First-principles data

Calculations on interstitial H near the interface of nitrided SiO2 on Si0.75Ge0.25(110) strained to Si (0.5 Å into the amorphous SiO2 from interface 1, bonded to 1 N at charge +1, bonded to 1 Si at charge -1) with HSE06 hybrid DFT (remark: one site in one model; one charge is only metastable; the H stays a proton, with its electrons on the stack's own atoms; this method missed its lab check; includes rebonding) yield a defect transition level above the valence band of Si0.75Ge0.25 for charge 0 → +1, without lattice relaxation after the transition of 0.58 eV, an E_rel (q: 0 → +1, after the vertical transition) of 0.82 eV and a mass-weighted structural difference between the equilibrium geometries in charge states +1 and 0 of 4.1 amu^½ Å.